Simulation summary

Formula, Symmetry, Theory, Polycrystalline longitudinal elastic wave velocity vl [km/s], Transverse wave speed cT in a polycrystalline solid [km/s], θD^el [K]
intermetallic CaHgBi, F-43m, PET-MAD-S 1.6 (machine-learned potential), 2.540, 0.562, 61.09